Calculated properties

crystal  symmetry  functional  formation energy [eV per atom]  measured
MnHo$_2$Si$_2$  #12  r²SCAN  -0.78  -
LiCuIn2Te4  I-4  HSE06+D3  -0.51  -
Cd$_4$TeS$_3$  #31  HSEsol  -0.69  -
ZnCd$_2$MgTe$_4$  #82  r2SCAN+rVV10  -0.64  -
Al$_{16}$Ru$_7$Zr$_6$  #225  r²SCAN  -0.70  -
Sc$_3$Se$_2$S$_2$  #12  r2SCAN+rVV10  -2.10  -
CsCl-type cadmium monoxide  -  r²SCAN  -0.83  CdO (monteponite, Fm-3m): formation enthalpy = -61.7 kcal/mol (298 K)
Ce$_3$Rb$_2$O$_6$  #12  r²SCAN  -3.07  -
Hf(CN$_2$)$_2$ (hafnium carbodiimide)  #60  HSE  -0.54  -
HgZn3O4  Pmn21  r2SCANh  -1.29  -
Y$_6$C$_2$N  #12  r²SCAN  -0.69  -
Sc2SeS  P4/mmm  r²SCAN  -1.93  -
A15 PtMo$_3$  #223  r²SCAN  -0.11  -
MgY$_3$N  #221  r²SCAN  -0.83  -
Cu$_3$NaS$_3$  #162  r²SCAN  -0.51  -
TiGdNaO$_4$  #57  r²SCAN  -3.22  -